host-network oxygen near the interface of a-InGaZnO$_{4}$ covered by a-Al$_{2}$O$_{3}$, 0.4 Å into the amorphous Al2O3 from interface 2, total charge +1, reaction: O-H → H on another O, sought towards the channel's middle | r²SCAN (remark: one path at one site in one model; not checked against measurements) | reverse barrier: 0.89 eV
a regular Hf-O bond near the interface of amorphous HfO2 on monolayer WSe2, 2.4 Å into the amorphous HfO2 from interface 1, total charge 0, reaction: Hf-O + H2O → Hf-OH + H-O | r2SCAN+rVV10 (remark: one path at one site in one model; the end is hardly a minimum; the products have a lower arrangement; not checked against measurements) | reverse barrier: 0.03 eV | reaction energy (final less initial state): 1.00 eV
a-InGaZnO$_{4}$ surface, OH coverage 6.9 nm⁻², etch step *In + *OH + HF(g) + NH3(g) → *In-F + H2O(g) + NH3(g) (HF turning OH into H2O, with NH3 as the proton's relay, with its F going to In), 1.16 nm² cell | ωB97M-V//r2SCAN+rVV10 (remark: not checked against measurements; a barrierless path may exist; a higher saddle may lie on the way; one patch of a glass that a learned potential made; the saddle covers only a later part of the step; the saddle covers only part of the step; the surface is metastable, as it has a lower form) | reverse barrier (from the adsorbed products): 0.22 eV
near-interfacial oxygen vacancy in the Al$_{2}$O$_{3}$/GaN(0001) system, 1.1 Å into the amorphous Al2O3 from interface 2, the N face, (000-1), of GaN against Al2O3, total charge 0, reaction: among the atoms of the O vacancy + H2, a step that breaks O-Al, Al-O, Al-Al, Al-H and O-H and forms Al-O, Al-H, Al-H, Al-O, Al-H, Al-O and Al-H | HSE (remark: one path at one site in one model; a more direct path may be much lower; not checked against measurements) | reverse barrier: 2.33 eV
β-Si3N4(0001) with 6.0 NH2 and 6.0 NH per nm², etch step (*N)2(*NH)Hf(NH2) + HF(g) + H2O(g) → (*N)2(*NH)HfF + H2O(g) + NH3(g) (HF replacing NH2, with H2O as the proton's relay; Hf in place of the reacting Si atom; the site also has a dative bond to *NH), 1.50 nm² cell | r2SCAN+rVV10 (remark: this method missed its lab check on barriers; a barrierless path may exist; a higher saddle may lie on the way; the saddle covers only a later part of the step; the saddle covers only part of the step; the saddle may be that of another motion) | reverse barrier (from the adsorbed products): 0.13 eV
α-cristobalite SiO$_{2}$(101) slab terminated by 4.9 single Si–OH groups per nm² of surface, etch step (*O)3Ti(OH) + HCl(g) → (*O)3TiCl + H2O(g) (HCl replacing OH; Ti in place of the reacting Si atom), 1.63 nm² cell | HSE06-D3(BJ)//r2SCAN+rVV10 (remark: r2SCAN+rVV10 missed its lab check on barriers; a higher saddle may lie on the way; the saddle covers only a later part of the step; the saddle covers only part of the step) | reverse barrier (from the adsorbed products): 0.27 eV
otherwise adsorbate-free Si(001)-(2×1), reaction SH* → S* + H* (decomposition of an adsorbed fragment; the group's H moves to a surface Si atom that is two bonds from its site, and its S atom bonds to a surface Si atom that is two bonds from its site) at the two atoms of one dimer (Si-SH and Si-H), 2.36 nm² cell | RPBE//r2SCAN+rVV10 (remark: r2SCAN+rVV10 missed its lab check on barriers; a spin crossing wasn't calculated; its electronic state is in doubt) | reverse barrier: 0.79 eV
near-interface Ge dangling bond backed by three Ge, GeO$_{2}$ on Ge(001), 0.9 Å into the Ge from interface 1, total charge 0, reaction: Ge• + HF → Ge-F + H | RPBE (remark: one path at one site in one model; a route with other bond changes is lower; may include a change elsewhere in the stack; the end is hardly a minimum; not checked against measurements) | reverse barrier: 0.01 eV
pristine monoclinic HfO$_{2}$(-111), ligand transfer O* + SOCl2 → O-SOCl* + Cl*, which hands Cl to a top Hf atom (originally bonded to 6 O), 1.31 nm² cell | ωB97M-V//r2SCAN+rVV10 (remark: not checked against measurements; a higher saddle may lie on the way; the ligand ends on another atom; the saddle covers only a later part of the step; the saddle covers only part of the step) | reverse barrier: 2.33 eV
hydrogen-terminated Si(001)-2×1 surface, reaction SiH3CH3(g) + H* → SiH2CH3* + H2(g) (exchange with a surface group; the two bonds swap partners) at a surface Ge atom next to Si, 2.36 nm² cell | HSE06-D3(BJ)//r2SCAN+rVV10 (remark: not checked against measurements; a state may be no true minimum) | reverse barrier (from the adsorbed products): 2.17 eV
Ru(0001) with a terrace F coverage of 1.0 nm⁻², etch step *RuO2F + *F → RuO2F2(g) (the Ru is an adatom, and takes F from the terrace), 1.01 nm² cell | r2SCAN+rVV10 (remark: not checked against measurements; a higher saddle may lie on the way; a structure isn't fully relaxed) | reverse barrier (from the adsorbed products): 0.14 eV
O-vacancy defect near the interface of an amorphous HfO$_{2}$ film on amorphous InGaZn$_{4}$O$_{7}$, 0.8 Å into the amorphous HfO2 from interface 2, total charge 0, reaction: the O vacancy + H2 → 2 H on its cations | HSE (remark: one path at one site in one model; may include a change elsewhere in the stack; not checked against measurements) | reverse barrier: 1.14 eV
adsorbate-free Mo(110), reaction NMe2* + H* → HNMe2 (ligand's removal by adsorbed hydrogen; following HNMe2 → NMe2* + H*), 1.12 nm² cell | RPBE//r2SCAN+rVV10 (remark: not checked against measurements; its electronic state is in doubt) | reverse barrier (from the adsorbed products): 1.05 eV
otherwise H-covered Ge(110), reaction SiH2Cl* + H* → SiH2* + HCl(g) (elimination from an adsorbed fragment; the group's Cl leaves with the other site's H) at two bonded surface atoms (Ge-SiH2Cl and Ge-H), 1.36 nm² cell | rev-vdW-DF2//r2SCAN+rVV10 (remark: not checked against measurements; other bonds change too) | reverse barrier (from the adsorbed products): 0.15 eV | overall barrier (largest rise from any state to a later one, desorption included): 1.97 eV
pristine rutile TiO$_{2}$(110), ligand transfer O* + CCl4 → O-CCl3* + Cl*, which hands Cl to a top Ti atom (originally bonded to 5 O), 1.15 nm² cell | HSE06-D3(BJ)//r2SCAN+rVV10 (remark: not checked against measurements; other bonds change too; sensitive to the slab's thickness; the saddle may be that of another motion) | reverse barrier: 3.29 eV
an O vacancy near the interface of HfO2/SiO2 on Si(001), 1.1 Å into the amorphous HfO2 from interface 2, the first interface of SiO2 with HfO2, total charge 0, reaction: the O vacancy + H2 → 2 H on its cations | HSE (remark: one path at one site in one model; the H2 is bound to the site; a doubtful saddle; no saddle lies above both ends; not checked against measurements) | reverse barrier: 2.48 eV